First-principles data

We ran AM05 on LaInS2 (space group R-3m) (at 0.5 GPa) and found that its hole eff. mass (directional harmonic avg.) is 0.372 m_e.
When C$_{10}$H$_{10}$I$_4$N$_2$Pt (space group C2/m, monoclinic) is calculated with mBEEF (remark: doubtful), the hole eff. mass (directional harmonic avg.) is 1.650 m_e.
We ran r2SCAN+D3(BJ) on C$_{12}$H$_{16}$CdN$_2$S$_8$ (space group C2/m, monoclinic) (remark: doubtful) and found that its hole eff. mass (directional harmonic avg.) is 2.942 m_e.
We ran GFN1-xTB (tight binding) on 15R-silicon carbide (space group R3m, rhombohedral) (under uniaxial strain of -0.8% in the [1$\bar{1}$00] direction) and found that its hole eff. mass (directional harmonic avg.) is 1.064 m_e, its strain energy is 0.798 meV/atom and its uniaxial tensile stress (negative in compression) is -2.830 GPa. Experiment gives SiC (6H, P63mc) a hole mass of 1 m_e (p-type, Hall measurements).